{"compound": "trigonal HfWNbC3", "space_group": "P3m1", "method": "GGA-PBEsol", "E_form [eV per atom]": -0.53}
{"compound": "W4Al2CN", "space_group": "P-3m1", "method": "PET-MAD-S 1.6 (machine-learned potential)", "E_form [eV per atom]": -0.04}
{"compound": "α-ThSi2-type CaSi2", "method": "GGA-PBEsol", "E_form [eV per atom]": -0.42, "lab value": "CaSi2 (R-3m): formation enthalpy -151.04 kJ/mol"}
{"compound": "tetragonal WNb3", "space_group": "P4/mmm", "method": "MACE-MPA-0 (machine-learned potential)", "E_form [eV per atom]": -0.01}